DFT results

compound  symmetry  case  functional  result
SnSi$_3$O$_8$  Pmmm, orthorhombic  -  PBE  calculated bandgap 2.60 eV
CsRbSnF6  P3m1  -  PBEsol  ΔH$_f$ -2.77 eV atom⁻¹
CoNiSi2  P21  (001) surface, 4.4 Å film  PBEsol  surface energy 1.60 J/m2
ThCo$_2$As$_2$  -  (100) slab, ~8 Å thick, indexed on the ordered crystal's axes  PBEsol  near-Fermi-level density of states (DOS, window half-width ≈ 0.2 eV) 0.733 states/eV per atom; spin polarisation in the vicinity of the Fermi level 9.45 %; max. atomic spin moment m$_s$ 0.521 μB
Ni$_2$PAs  P3m1, trigonal  neutral native Ni interstitial (Ni$_{i}$), 36 atoms/cell  PBEsol  near-Fermi-level density of states (DOS, window half-width ≈ 0.4 eV) 0.499 states/eV per atom
germanium nitride  I$\bar{4}$3d, cubic  neutral missing N atom (VN), Ge-rich case, periodic cell with 28 atoms  MACE-MPA-0 (machine-learned potential)  E$_{form}$ 1.57 eV
tungsten  -  (001) slab, approx. thickness 14 Å, Ti instead of the outermost W  PBE  work function Φ 2.58 eV
(0001) 4H-germanium surface  -  H-terminated 6.7 Å slab  PBE  E$_{vac}$ − E$_{CBM}$ 4.05 eV